InGaZnO4 [P2/m], F atom occupying an O lattice site complexed with a N atom occupying an O lattice site, Ga and Zn ordered in rows, charge +1, spin 1/2, on the O site with 2 Ga and 2 Zn at a mean 2.03 Å and the O site with 3 In and 1 Zn at a mean 2.12 Å, about Cs symmetry, nucleus: N with 2 Ga at 1.92 Å and 1 Zn at 1.95 Å, part of the defect and with the most spin; HSE06; ¹⁴N principal hyperfine coupling constant (smallest in magnitude): -8.02 MHz; intermediate-magnitude principal value of the ¹⁴N hyperfine tensor: -8.04 MHz; largest-magnitude principal value of the ¹⁴N hyperfine tensor: 111 MHz; part of the ¹⁴N hyperfine constant a_iso due to core-electron spin polarization: -40.5 MHz
CO(ads) on IrAl(110) with Al/Ir termination; detailed balance with unit sticking on rev-vdW-DF2 (remark: this method missed its lab check on binding energies); log10(k_des/s⁻¹) at 200 °C: -6.7; log10(k_des/s⁻¹) at 300 °C: -2.8; log10(k_des/s⁻¹) at 400 °C: -0.1
amorphous In-Ga-Zn-O (In:Ga:Zn = 3:2:1), O atom (bonded to 4 In; 3.50 Å from the defect) at interstitial H (charge -1; as H on metal; nearest metals Ga at 1.8 Å, In at 2.0 Å, Zn at 2.4 Å, In at 2.5 Å and Ga at 2.8 Å); HSE06 on r²SCAN geometries (remark: such values missed their lab check; a learned potential made the glass; usually not the lowest form at this charge; includes a lasting rearrangement of the glass); nuclear quadrupole coupling constant C_Q of ¹⁷O: 3.13 MHz
bare TiN(100), surface Ti atom (bonded to 5 N, and to N of the adsorbate; 0.1 Å below the adsorbate-free surface's top heavy atom) beside intact adsorbed NMe3, coverage 0.86 per nm²; r²SCAN on r²SCAN+rVV10 geometries; initial-state Bader charge of Ti (no core hole): 1.86 e; final-state Bader charge of Ti, including the core-hole charge: 1.48 e
wet-etch step in which aqueous H2O2 breaks the In-O bond of the In2O3 cluster model In(OH)F(H2O)-OIn(OH)2(H2O) while keeping its own O-O bond, 3 additional explicit water molecules, 1 M etchant, alternative to the lowest pathway found, incoming group binds to the metal first; PBE0-D3(BJ)/SMD//B3LYP-D4 (remark: this method missed its lab check; the metal has fewer neighbors than in many solids, so may react far more easily than its film; the metal may hold too few waters; ωB97M-V's barriers on metals are below measured ones; forms with a further bridge, which can be much lower, were left out); effective activation Gibbs energy at 25 °C (maximum rise above the lowest preceding minimum, reactants included): 44.3 kJ mol⁻¹
CuPd [Pm-3m], slip by 1/2[1-11] on the (110) plane; r2SCAN (remark: not checked against measurements); γus (normal and lateral relaxation): 443 mJ/m²; normalized displacement at the GSFE curve maximum, with sideways relaxation also allowed: 0.5
RuAl [Pm-3m], relaxed [111] tensile loading at a fixed hydrostatic pressure of 8 GPa, with the pressurized crystal as the stress and strain reference; r2SCAN (remark: run without spin, though a magnetic state lies lower at the highest stress; past the first instability in r2SCAN); strain perpendicular to both the pulling direction and [1-10] at 15% axial extension: -3.8 %; strain perpendicular to both the pulling direction and [1-10] at 17.5% axial extension: -4.4 %; strain perpendicular to both the pulling direction and [1-10] at 20% axial extension: -5.1 %; strain perpendicular to both the pulling direction and [1-10] at 22.5% axial extension: -5.7 %; strain perpendicular to both the pulling direction and [1-10] at 25% axial extension: -6.3 %; strain perpendicular to both the pulling direction and [1-10] at 27.5% axial extension: -6.9 %
NHBr + Br⁻ channel of DEA to gaseous NHBr2; PBE0-D3(BJ)//ωB97X-D3(BJ) (remark: not checked against measurements); Eth (thermochemical, 0 K): -1.67 eV
interstitial Be in amorphous Si3N4, charge 0 e, most stable site in each amorphous cell, cell-averaged; DD-PBE0 on r²SCAN geometries (remark: not checked against measurements; a learned potential made the glass; the guest binds to a flaw of the glass in some cells); dissolution energy with respect to a free Be atom: -4.25 eV
Pd5TlP [P4/mmm], relaxed using the r2SCAN functional; LAK; (ρ₀λ)_a, constant mean free path: 39.4 ×10⁻¹⁶ Ω m²; ρ₀λ product along c (constant mean free path approximation): 24.6 ×10⁻¹⁶ Ω m²; ρλ product (constant mean free path, from the direction-averaged conductivity): 32.8 ×10⁻¹⁶ Ω m²
rhombohedral GeTe, Li atom occupying a Ge lattice site; DD-RSH-CAM (remark: this method missed its lab check); most positive stable charge: 0.00 e; lowest stable charge state q: -1 e
dimerized silicon (100)-(2×1) with one Si–H bond per dimer atom, reaction Si-H* + SiH3(NSi2H6) → Si-SiH3* + disilazane (ligand exchange on a hydrogen-ended surface), cell area 1.18 nm²; transition-state theory on HSE06-D3(BJ)//r²SCAN+rVV10 with a CCSD(T) cluster correction (remark: not checked against measurements); log10(k/s⁻¹) from the adsorbed state at 300 °C: -4.3; log10(k/s⁻¹) from the adsorbed state at 400 °C: -1.9